Calculated properties

Formula, Space group, Case, Functional, Remark, Theoretical bandgap [eV]
AuHfIn, F-43m, -, hybrid DFT (HSE06), -, 0.61
AlCu2InSe4, I-4, (001) plane strained biaxially by -0.75%, DFT (LDA), -, 0.30
ClPo, C2/m, "(001) biaxial strain, ε∥ = +2.25%, ε⊥ = 0", HSE06+D3(BJ), -, 0.98
AuCuGa2Te4, I-42m, -, hybrid DFT (HSE06), -, 0.35
N5Nb4, I4/m, (001) plane strained biaxially by +1.6%, hybrid DFT (HSE06), -, 0.00
GeSiSn2, C2, uniaxial strain ε = +1.2% along [100], DFT (r2SCAN), doubtful: the gap is so narrow that the bands may be crossed or inverted, 0.07
Al2GaN4Sc, R3m, (0001) plane strained biaxially by +2.25%, LAK, -, 3.34
S3TeTl2Y2, Cm, -, PBE0@PBE, -, 2.73
SrCu3Zn2, P6/mmm, -, HISS, -, 0.00
BaZnBiH, P3m1, -, r2SCAN-L, -, 0.51
MgS, P63mc, P = 10 GPa, DFT-PBEsol, -, 3.62
C3Ga4, R-3m, (0001) plane strained biaxially by -1.6%, GW (G0W0 from r2SCAN), -, 0.84